Task: estimate the DFT (LDA) result for Ti2Se3Te (P3m1) (+1% biaxial strain in the (0001) plane) (remark: doubtful: it includes the strain energy of another functional's geometry).
Answer: E_strain 5.183 meV atom⁻¹

Q: What does DFT-r2SCAN give for ordered Hf0.25Zr0.5Ti0.25O2 (C222, #21) (ε = +1.6% along [001], all other strain components zero)?
A: The E_strain is 2.948 meV atom⁻¹ and the uniaxial tensile stress (negative in compression) is 4.318 GPa.

Task: estimate the DFT-r2SCAN result for ordered In0.5Ga0.5As0.5Sb0.5 (Pmm2, #25) (+2.4% (001) biaxial strain).
Answer: E_strain 8.002 meV atom⁻¹ and average of the two in-plane principal stresses (tension taken as positive) 1.833 GPa

Q: What does DFT-PBE give for Mg5ZnO6 (C2/m, #12) (-1.5% (010) biaxial strain)?
A: The E_strain is 5.180 meV atom⁻¹ and the average of the two in-plane principal stresses (tension taken as positive) is -5.546 GPa.

Task: estimate the SevenNet-0 (machine-learned potential) result for Sr2TiNbO6 (P4/mmm, #123) (+3% [100] uniaxial strain).
Answer: E_strain 8.303 meV atom⁻¹ and uniaxial tensile stress (negative in compression) 6.711 GPa

Task: estimate the MACE-MPA-0+D3(BJ) (machine-learned potential) result for ordered ZnSn0.5Si0.5O3 (R3, #146) (+2% (0001) biaxial strain).
Answer: E_strain 10.21 meV atom⁻¹ and average of the two in-plane principal stresses (tension taken as positive) 7.713 GPa

Task: estimate the GFN1-xTB (tight binding) result for Sn4Ge3Si5 (Cm, #8) (+2% (100) biaxial strain).
Answer: E_strain 5.316 meV atom⁻¹ and average of the two in-plane principal stresses (tension taken as positive) 1.595 GPa

Task: estimate the Tersoff (force field) result for ordered Si0.5Ge0.5 (R3m, #160) (+2.4% (0001) biaxial strain).
Answer: E_strain 14.65 meV atom⁻¹ and average of the two in-plane principal stresses (tension taken as positive) 4.439 GPa

Q: What does PET-OMAD-S (machine-learned potential) give for ordered PbSnSe0.5S0.5Te (Pm, #6) (-1% (001) biaxial strain)?
A: The E_strain is 0.905 meV atom⁻¹ and the average of the two in-plane principal stresses (tension taken as positive) is -0.497 GPa.

Q: What does DFT-PBEsol give for ordered Cd0.5Mg0.5Ga2O4 (F-43m, #216) (+2% (001) biaxial strain, out-of-plane dimension fixed)?
A: The E_strain is 9.134 meV atom⁻¹ and the average of the two in-plane principal stresses (tension taken as positive) is 6.752 GPa.

Task: estimate the GFN1-xTB (tight binding) result for GaN (+1.2% (11-20) biaxial strain).
Answer: E_strain 2.276 meV atom⁻¹ and average of the two in-plane principal stresses (tension taken as positive) 2.314 GPa

Task: estimate the MACE-MPA-0+D3(BJ) (machine-learned potential) result for GeSiN2O (Cc, #9) (ε = +2% along [010], all other strain components zero).
Answer: E_strain 2.680 meV atom⁻¹ and uniaxial tensile stress (negative in compression) 3.329 GPa

Task: estimate the MACE-MPA-0 (machine-learned potential) result for Pd (-2% (001) biaxial strain).
Answer: E_strain 5.096 meV atom⁻¹ and average of the two in-plane principal stresses (tension taken as positive) -2.812 GPa

Q: What does DFT-r2SCAN give for PbTe (P6_3/mmc, #194) (-4.5% (0001) biaxial strain)?
A: The E_strain is 27.13 meV atom⁻¹ and the average of the two in-plane principal stresses (tension taken as positive) is -2.748 GPa.

Task: estimate the SevenNet-0 (machine-learned potential) result for HfZrO4 (Pc) (-1.6% uniaxial strain along [001]).
Answer: E_strain 2.487 meV atom⁻¹ and uniaxial tensile stress (negative in compression) -4.348 GPa

Q: What does GFN1-xTB (tight binding) give for In2PAs (P-4m2) (+2% biaxial strain in the (001) plane, other dimensions held)?
A: The E_strain is 8.266 meV atom⁻¹ and the average of the two in-plane principal stresses (tension taken as positive) is 2.314 GPa.

Q: What does PET-OMAD-S (machine-learned potential) give for NbW2Mo2Si10 (Fmmm, #69) (+1.6% (100) biaxial strain, out-of-plane dimension fixed)?
A: The E_strain is 10.99 meV atom⁻¹ and the average of the two in-plane principal stresses (tension taken as positive) is 7.760 GPa.

Task: estimate the PET-OMAD-S+D3(BJ) (machine-learned potential) result for 1T-SnSe2 (+1.2% (0001) biaxial strain) (remark: doubtful: it relaxed to a cell whose proportions differ from the given one's by over 8%).
Answer: E_strain 1.796 meV atom⁻¹ and average of the two in-plane principal stresses (tension taken as positive) 0.965 GPa

Q: What does DFT (LDA) give for SiO2 (P6222) (+2% biaxial strain in the (11-20) plane)?
A: The E_strain is 6.963 meV atom⁻¹ and the average of the two in-plane principal stresses (tension taken as positive) is 4.213 GPa.

Q: What does PET-OMAD-S (machine-learned potential) give for ScInAl2As4 (P3m1, #156) (+1.5% (0001) biaxial strain)?
A: The E_strain is 3.518 meV atom⁻¹ and the average of the two in-plane principal stresses (tension taken as positive) is 1.469 GPa.

Q: What does PET-OMat-S+D3(BJ) (machine-learned potential) give for a two-dimensional crystal of ordered W0.5Mo0.5S2 (uniaxial strain of +3.2% parallel to the shortest primitive vector, no Poisson relaxation)?
A: The E_strain is 11.24 meV atom⁻¹ and the uniaxial stress (tension positive) is 3.759 N/m.

Q: What does DFT (LDA) give for Bi2Te3 (R-3m, #166) (+1.5% (0001) biaxial strain, out-of-plane dimension fixed)?
A: The E_strain is 4.592 meV atom⁻¹ and the average of the two in-plane principal stresses (tension taken as positive) is 1.428 GPa.

Q: What does DFT-r2SCAN give for Ag3Bi2SbSe6 (P-3m1, #164) (shear strain of +1.2% between the [1-100] and [0001] directions)?
A: The E_strain is 0.232 meV atom⁻¹ and the stress in shear is 0.253 GPa.

Q: What does GFN1-xTB (tight binding) give for ZrGeSi4N8 (Pm) (-2.4% biaxial strain in the (001) plane)?
A: The E_strain is 11.82 meV atom⁻¹ and the average of the two in-plane principal stresses (tension taken as positive) is -6.791 GPa.